r²SCAN run on Ta3N5 [Cmcm], Br on N's site, on the 8f site with 3 Ta neighbours at a mean 2.01 Å finished: Bader charge of the Br atom (defect charge +2) = -0.57 e
r²SCAN run on Ge-I, Br on a lattice site (remark: this charge state isn't settled) finished: Bader charge of the Br atom (defect charge -2) = -0.55 e
r²SCAN run on tetragonal GeO2, Br on the O site finished: Bader charge of the Br atom (defect charge +1) = -0.39 e
r²SCAN run on wurtzite ZnO [P63mc], Br on O's site finished: Bader charge of the Br atom (defect charge +1) = -0.54 e
r²SCAN run on ordered Ge0.25Si0.75 [P-4m2], Br on the Ge site, an ordered alloy (remark: may be far off, from a poor partition) finished: Bader charge of the Br atom (defect charge +1) = -0.51 e, Bader charge of the Br atom (defect charge 0) = -0.53 e
r²SCAN run on FeSi-type RuSi [P2_13], Br on the Si site finished: Bader charge of the Br atom (defect charge +1) = -0.23 e, Bader charge of the Br atom (defect charge 0) = -0.25 e